Calculated properties

## ScRu3C (space group Pm-3m, no. 221)
HSE06 hybrid DFT results
remark: without LO-TO splitting
ω_max(Γ): 538 cm⁻¹

## Ba2CdAl2O6 (space group C2/m, no. 12)
DFT (PBEsol) results
remark: without LO-TO splitting
ω_max(Γ): 900 cm⁻¹